{"compound": "Fe4EuCaSi4", "space_group": "Cmmm", "method": "PBEsol+SOC", "density of electronic states g(E) within roughly 0.2 eV on either side of the Fermi level [states/eV per atom]": 1.407, "maximum local spin moment [μ_B]": 6.314, "maximum magnitude of the site-projected orbital moment [μ_B]": 0.545}
{"compound": "MnTe2 (manganese ditelluride)", "space_group": "P63mc", "method": "optB86b-vdW+SOC", "density of electronic states g(E) within roughly 0.2 eV on either side of the Fermi level [states/eV per atom]": 0.653, "maximum local spin moment [μ_B]": 3.221, "maximum magnitude of the site-projected orbital moment [μ_B]": 0.081, "lab value": "MnTe2 (cubic, Pa-3): ordered moment 5 μB (for Mn, 4.2 K)"}
{"compound": "Au6BBi2", "space_group": "Fm-3m", "method": "PBEsol", "remark": "doubtful", "density of electronic states g(E) within roughly 0.2 eV on either side of the Fermi level [states/eV per atom]": 0.378}
{"compound": "Ni5AgCo2", "space_group": "P2", "system": "(001) plane strained biaxially by +1.5%", "method": "MS-B86bl", "density of electronic states g(E) within roughly 0.2 eV on either side of the Fermi level [states/eV per atom]": 0.831, "DOS spin polarization near E_F [%]": -64.13, "maximum local spin moment [μ_B]": 1.937}
{"compound": "MgTl2H4", "space_group": "I4/mmm", "method": "LDA", "density of electronic states g(E) within roughly 0.2 eV on either side of the Fermi level [states/eV per atom]": 0.073}
{"compound": "GaBiS", "space_group": "C2/m", "method": "rev-vdW-DF2", "density of electronic states g(E) within roughly 0.2 eV on either side of the Fermi level [states/eV per atom]": 0.045}
{"compound": "CuPt4Co3", "space_group": "P4/mmm", "method": "optB88-vdW", "density of electronic states g(E) within roughly 0.2 eV on either side of the Fermi level [states/eV per atom]": 1.007, "DOS spin polarization near E_F [%]": -59.47, "maximum local spin moment [μ_B]": 1.837}
{"compound": "Ti3PO2", "space_group": "P-3m1", "method": "HSE06", "density of electronic states g(E) within roughly 0.2 eV on either side of the Fermi level [states/eV per atom]": 0.574}
{"compound": "Fe3Ti5", "space_group": "Cmmm", "method": "PBEsol", "remark": "doubtful", "density of electronic states g(E) within roughly 0.2 eV on either side of the Fermi level [states/eV per atom]": 1.176}
{"compound": "Pd5Cu3", "space_group": "P4/mmm", "method": "HSEsol", "density of electronic states g(E) within roughly 0.2 eV on either side of the Fermi level [states/eV per atom]": 0.416}
{"compound": "TaZrTiSe6", "space_group": "P3m1", "system": "(0001) plane strained biaxially by +3%", "method": "HSE06", "density of electronic states g(E) within roughly 0.2 eV on either side of the Fermi level [states/eV per atom]": 0.330}
{"compound": "Co7Ni2Cu", "space_group": "P3m1", "system": "at 8 GPa", "method": "PBEsol", "density of electronic states g(E) within roughly 0.2 eV on either side of the Fermi level [states/eV per atom]": 0.852, "DOS spin polarization near E_F [%]": -62.43, "maximum local spin moment [μ_B]": 1.561}